First-principles data

r²SCAN+rVV10 gives a surface N atom (bonded to Si, and to Mo of the adsorbate; accepting an H bond from N; level with the adsorbate-free surface's top heavy atom) beside the adsorbed product of the step N-MoF5* + NH3 → N-MoF4(NH2)* + HF (earlier: MoF6 binds at N-H and loses F as HF) on NH2- and NH-covered beta-phase Si3N4(0001) (6.0 and 6.0 per nm², respectively) (coverage 0.67 × 10¹⁴ cm⁻²) (remark: the product may have lower forms) a bond distance R(N–Si) of 1.74 Å, a distance from surface N to the bonded Mo atom of the adsorbate of 1.77 Å and a H···A contact length of the accepted hydrogen bond (D = N) of 1.87 Å. r²SCAN+rVV10 gives an N atom (bonded to 3 Si) of gaseous trisilylamine (SiH3(NSi2H6)) (molecule in isolation) a bond distance R(N–Si) of 1.73 Å.